Pt₅Au in Cmmm, No. 65 by MACE-MPA-0 (machine-learned potential) -> enthalpy of formation 0.05 eV/atom